DFT results

formula & space group & case & theory & remark & result \\
\hline
4H-SiC & P6$_{3}$mc & V$_{C}$-P$_{C}$ associate, both defects at cubic (k) sites of the C sublattice, net magnetic moment 0 μB when the charge is +3 and 1 μB when it is +2 & HISS & the pair isn't bound at some charges; this method missed its lab check & E(3+/2+) - E$_{VBM}$ 1.25 eV; E$_{CBM}$ - E(3+/2+) 2.43 eV \\
orthorhombic Ta$_{3}$N$_{5}$ & Cmcm & Au$_{Ta}$ defect, 8f position, CN = 6 (N), average neighbour distance 2.09 Å & HSE & spin-orbit coupling matters here, and is left out; less sure for a partly filled d or f shell & E(0/2-) - E$_{VBM}$ 1.25 eV; E$_{CBM}$ - E(0/2-) 1.02 eV; E(2-/4-) - E$_{VBM}$ 1.53 eV; E$_{CBM}$ - E(2-/4-) 0.74 eV \\
HfZrO$_{4}$ & Pc & Y$_{Zr}$-N$_{O}$ associate, ordered alloy, ground-state structure in each charge state & DD-r²SCAN & not checked against measurements & E(1+/0) - E$_{VBM}$ 2.39 eV; pressure dependence of the (+1/0) level above E$_{V}$, d(E$_{T}$ − E$_{V}$)/dP -8 meV/GPa; d(E$_{C}$ − E$_{T}$)/dp, +1/0 level 21 meV/GPa \\
C-type Y$_{2}$O$_{3}$ & - & Co$_{i}$ defect & DD-RSH-CAM & a lower state may be missing; less sure for a partly filled d or f shell; an unsure finite-size correction; a charge may not be stable; the carriers may be the host's own; the host's gap may be too wide; this method missed its lab check & E(5+/4+) - E$_{VBM}$ 0.54 eV; E$_{CBM}$ - E(5+/4+) 6.54 eV \\
amorphous Al$_{2}$O$_{3}$ with one added Ag atom & - & energetically preferred site of each cell, arithmetic mean over cells & PBEsol on r²SCAN geometries & not checked against measurements; a learned potential made the glass & E(2+/1+) - E$_{VBM}$ 0.14 eV; E(1+/1-) - E$_{VBM}$ 2.68 eV \\
rutile GeO$_{2}$ & - & Sr$_{Ge}$ defect & r²SCAN with HSE06 band edges + a polaron self-interaction correction & the host's gap may be too narrow & E(1-/2-) - E$_{VBM}$ 1.60 eV; E$_{CBM}$ - E(1-/2-) 2.16 eV \\
triclinic Ge$_{4}$SeS$_{3}$ & P-1 & In$_{Ge}$ defect, ordered alloy, Wyckoff position 2i, coordinated by 3 S at an average distance of 2.44 Å & DD-RSH-CAM & a charge may not be stable; this method missed its lab check & E(1+/0) - E$_{VBM}$ 0.50 eV; E$_{CBM}$ - E(1+/0) 1.07 eV; E(0/1-) - E$_{VBM}$ 0.63 eV; E$_{CBM}$ - E(0/1-) 0.94 eV \\
baddeleyite (ZrO$_{2}$) & - & Au$_{Zr}$ defect, spin state with total moment 1 μB for defect charge 0 and 0 μB for defect charge -1 & r²SCAN & one charge is never the lowest (negative U); this method missed its lab check & E(0/1-) - E$_{VBM}$ 0.42 eV; E$_{CBM}$ - E(0/1-) 3.73 eV \\
wurtzite ZnO & P63mc & Ag on Zn's site next to Si on Zn's site, in its lowest form at each charge & HSE & not checked against measurements & E(2+/1+) - E$_{VBM}$ 0.44 eV; pressure dependence of the (+2/+1) level above E$_{V}$, d(E$_{T}$ − E$_{V}$)/dP -6 meV/GPa; d(E$_{C}$ − E$_{T}$)/dp, +2/+1 level 23 meV/GPa \\
tetragonal Al$_{2}$SbAs & P-4m2 & Se$_{As}$ defect, alloy with an ordered atomic arrangement & DD-RSH-CAM + a hydrogenic model with r²SCAN's band mass & spin-orbit coupling matters here, and is left out; this method missed its lab check & E(1+/0) - E$_{VBM}$ 1.40 eV; E$_{CBM}$ - E(1+/0) 0.02 eV \\
cubic BN & F-43m & Ti$_{B}$ defect, spin state with total moment 1 μB for defect charge 0 and 2 μB for defect charge -1 & HISS & this method missed its lab check & E(0/1-) - E$_{VBM}$ 5.80 eV; E$_{CBM}$ - E(0/1-) 0.86 eV \\
substitutional Sb on the Se site in freestanding 1T-SnSe$_{2}$ monolayer & - & - & HSE & depends on the cell's size; a charge is only barely stable; such values missed their lab check & E(0/1-) - E$_{VBM}$ 1.40 eV; E$_{CBM}$ - E(0/1-) 0.12 eV; (0/-1) transition level referenced to vacuum -5.18 eV \\
tetragonal InAlP$_{2}$ & P-4m2 & Rh$_{Al}$ defect & DD-RSH-CAM & less sure for a partly filled d or f shell & E(1-/2-) - E$_{VBM}$ 1.98 eV; E$_{CBM}$ - E(1-/2-) 0.40 eV \\
AlAs & - & V$_{As}$ defect, spin state with total moment 1 μB for defect charge 0 and 0 μB for defect charge -1 & HSE & one charge is never the lowest (negative U) & E(0/1-) - E$_{VBM}$ 1.20 eV; E$_{CBM}$ - E(0/1-) 0.88 eV \\
Cu2O & Pn-3m & interstitial Mn & r²SCAN with HSE06 band edges & a lower state may be missing; spin-orbit coupling matters here, and is left out; less sure for a partly filled d or f shell; the guest may have taken a host atom's site & E(2+/1+) - E$_{VBM}$ 0.59 eV; E$_{CBM}$ - E(2+/1+) 1.44 eV \\
cristobalite-like GeSe$_{2}$ & I-42d & I$_{Se}$ defect & DD-RSH-CAM & a charge may not be stable; this method missed its lab check & E(1-/3-) - E$_{VBM}$ 2.81 eV; E$_{CBM}$ - E(1-/3-) 0.04 eV \\
c-BAs & - & Ca$_{B}$ defect & HSE & not checked against measurements & E(0/1-) - E$_{VBM}$ 0.70 eV; E$_{CBM}$ - E(0/1-) 1.12 eV \\
Ga_Mo in free-standing monolayer 2H-MoSe$_{2}$ & - & - & r²SCAN+rVV10 + spin-orbit coupling & such values missed their lab check & E(1-/2-) - E$_{VBM}$ 1.63 eV; E$_{CBM}$ - E(1-/2-) -0.16 eV; (-1/-2) transition level referenced to vacuum -3.85 eV \\
Ge & - & S$_{Ge}$-Al$_{Ge}$ associate, spin state with total moment 0 μB for defect charge +1 and 1 μB for defect charge 0 & DD-r²SCAN & depends on the cell's size & E(1+/0) - E$_{VBM}$ 0.44 eV; E$_{CBM}$ - E(1+/0) 0.26 eV \\
monoclinic HfO$_{2}$ & P2$_{1}$/c & V$_{O}$-Sr$_{Hf}$ associate, most stable geometry for each charge state & HSE & not checked against measurements & E(0/1-) - E$_{VBM}$ 4.36 eV; pressure dependence of the (0/-1) level above E$_{V}$, d(E$_{T}$ − E$_{V}$)/dP -2 meV/GPa; d(E$_{C}$ − E$_{T}$)/dp, 0/-1 level 2 meV/GPa \\
GaAs & - & C$_{As}$-As$_{Ga}$ associate, most stable geometry for each charge state & HSE & - & E(1+/0) - E$_{VBM}$ 0.71 eV; pressure dependence of the (+1/0) level above E$_{V}$, d(E$_{T}$ − E$_{V}$)/dP 22 meV/GPa; d(E$_{C}$ − E$_{T}$)/dp, +1/0 level 95 meV/GPa \\
W_Te in free-standing monolayer 2H-MoTe$_{2}$ & - & - & dielectric-dependent range-separated hybrid r²SCAN & the defect holds the carrier little better than the perfect sheet does; such values missed their lab check & E(1-/2-) - E$_{VBM}$ 2.05 eV; E$_{CBM}$ - E(1-/2-) -0.14 eV; (-1/-2) transition level referenced to vacuum -3.35 eV \\
tetragonal MgZnSe$_{2}$ & P-4m2 & N$_{Se}$ defect, alloy with an ordered atomic arrangement & DD-RSH-CAM & a lower state may be missing; this method missed its lab check & E(3+/1+) - E$_{VBM}$ 0.36 eV; E$_{CBM}$ - E(3+/1+) 3.40 eV; E(1+/0) - E$_{VBM}$ 0.61 eV; E$_{CBM}$ - E(1+/0) 3.15 eV; E(0/1-) - E$_{VBM}$ 0.95 eV; E$_{CBM}$ - E(0/1-) 2.80 eV \\
triclinic Ge$_{4}$Se$_{3}$S & P-1 & Mo$_{i}$ defect, alloy with an ordered atomic arrangement & r²SCAN+rVV10 with HSE06 band edges & a lower state may be missing; less sure for a partly filled d or f shell & E(3+/2+) - E$_{VBM}$ 0.46 eV; E$_{CBM}$ - E(3+/2+) 1.00 eV; E(2+/0) - E$_{VBM}$ 0.60 eV; E$_{CBM}$ - E(2+/0) 0.86 eV; E(0/2-) - E$_{VBM}$ 1.03 eV; E$_{CBM}$ - E(0/2-) 0.43 eV \\
corundum (Al$_{2}$O$_{3}$) & - & V$_{O}$-La$_{Al}$ associate, spin state with total moment 1 μB for defect charge +3 and 0 μB for defect charge +2 & HSE & - & E(3+/2+) - E$_{VBM}$ 0.23 eV; E$_{CBM}$ - E(3+/2+) 7.88 eV \\
orthorhombic Si$_{2}$CN$_{4}$ & Aea2 & Fe$_{i}$ defect & r²SCAN with HSE06 band edges & a lower state may be missing; less sure for a partly filled d or f shell; the host's gap may be too narrow & E(2+/1+) - E$_{VBM}$ 1.88 eV; E$_{CBM}$ - E(2+/1+) 3.89 eV; E(1+/0) - E$_{VBM}$ 3.04 eV; E$_{CBM}$ - E(1+/0) 2.74 eV; E(0/1-) - E$_{VBM}$ 3.62 eV; E$_{CBM}$ - E(0/1-) 2.15 eV \\
Al7BN8 & Cm & Pd on B's site, an ordered alloy & r²SCAN with HSE06 band edges & less sure for a partly filled d or f shell; the host's gap may be too narrow & E(2-/3-) - E$_{VBM}$ 4.06 eV; E$_{CBM}$ - E(2-/3-) 1.03 eV \\
trigonal YOF & - & Cr$_{i}$ defect & DD-RSH-CAM & a lower state may be missing; less sure for a partly filled d or f shell; a charge may not be stable; an unsure finite-size correction; the carriers may be the host's own; the host's gap may be too wide; this method missed its lab check & E(5+/4+) - E$_{VBM}$ 0.17 eV; E$_{CBM}$ - E(5+/4+) 8.35 eV \\
an extra Ir atom in amorphous SiOCN with 11% H & - & mean over cells' lowest sites & r²SCAN+rVV10 on r²SCAN geometries & not checked against measurements; the glass is a bond-switching model; inside a band & E(2+/1+) - E$_{VBM}$ -0.25 eV \\
cubic Sc$_{2}$O$_{3}$ & - & N$_{O}$-Mg$_{Sc}$ associate, most stable geometry for each charge state & HSE & not checked against measurements & E(3+/2+) - E$_{VBM}$ 1.24 eV; pressure dependence of the (+3/+2) level above E$_{V}$, d(E$_{T}$ − E$_{V}$)/dP -17 meV/GPa; d(E$_{C}$ − E$_{T}$)/dp, +3/+2 level 25 meV/GPa \\
extra magnesium atom in H-free silicon oxycarbide glass containing 9% C & - & energetically preferred site of each cell, arithmetic mean over cells & HSE06 on r²SCAN geometries & not checked against measurements; the glass is a bond-switching model; a charge between them is left out, as it didn't stay on the guest & E(2+/0) - E$_{VBM}$ 3.00 eV \\
an adatom of Mn on free-standing monolayer 2H-WSe2 & - & - & r²SCAN+rVV10 & such values missed their lab check & E(1+/0) - E$_{VBM}$ 1.16 eV; E$_{CBM}$ - E(1+/0) 0.54 eV; (+1/0) transition level referenced to vacuum -4.19 eV \\